We ran MACE-MPA-0 (machine-learned potential) on Al2RuCu2 (I4/mmm) and found that its minimum optical phonon frequency ω_min at the Γ point (imaginary modes negative) is 123.5 cm-1.
We ran PET-OMat-S (machine-learned potential) on RbKAgAs (P21/m) and found that its minimum optical phonon frequency ω_min at the Γ point (imaginary modes negative) is 49.99 cm-1.
We ran DFT-PBEsol on B2Al3As4Sb (Imm2) and found that its minimum optical phonon frequency ω_min at the Γ point (imaginary modes negative) is 50.37 cm-1.
We ran DFT-PBEsol on CoZr4N5 (I4/m) (remark: not the ground state) and found that its minimum optical phonon frequency ω_min at the Γ point (imaginary modes negative) is -66.82 cm-1.
We ran DFT-HSE06 on Sc4CSb2 (I4/mmm) and found that its minimum optical phonon frequency ω_min at the Γ point (imaginary modes negative) is 92.28 cm-1.
When TiMo3N4 (P2/m) is calculated with PET-MAD-S 1.6 (machine-learned potential), the minimum optical phonon frequency ω_min at the Γ point (imaginary modes negative) is -212.4 cm-1.
We ran PET-OMAD-S (machine-learned potential) on In5AlN3P3 (P3m1) and found that its minimum optical phonon frequency ω_min at the Γ point (imaginary modes negative) is 32.93 cm-1.
We ran DFT-PBEsol on Ru2As3P (Pm) and found that its minimum optical phonon frequency ω_min at the Γ point (imaginary modes negative) is 131.7 cm-1.
We ran rVV10 on C5H5Br2N (Pca21) (under 4.5 GPa) and found that its minimum optical phonon frequency ω_min at the Γ point (imaginary modes negative) is 13.10 cm-1.
When HgFeRh4Al2 (P4/mmm) is calculated with DFT-PBEsol, the minimum optical phonon frequency ω_min at the Γ point (imaginary modes negative) is 96.70 cm-1.
When Y2CrMoCSi2 (Cm) is calculated with PET-OMat-S (machine-learned potential), the minimum optical phonon frequency ω_min at the Γ point (imaginary modes negative) is 146.3 cm-1.
When W4NbMo5 (P4/mmm) is calculated with PET-OMat-S (machine-learned potential), the minimum optical phonon frequency ω_min at the Γ point (imaginary modes negative) is 56.07 cm-1.
We ran MACE-MPA-0 (machine-learned potential) on Ni3AlS4 (I-42m) and found that its minimum optical phonon frequency ω_min at the Γ point (imaginary modes negative) is 56.91 cm-1.
We ran DFT-r2SCAN on KSbTe2 (R3m) and found that its minimum optical phonon frequency ω_min at the Γ point (imaginary modes negative) is 61.46 cm-1.
When AgAuNiBi (P3m1) is calculated with DFT-PBEsol, the minimum optical phonon frequency ω_min at the Γ point (imaginary modes negative) is 39.31 cm-1.
We ran DFT-PBEsol on Hg3ZnS4 (Amm2) and found that its minimum optical phonon frequency ω_min at the Γ point (imaginary modes negative) is 19.86 cm-1.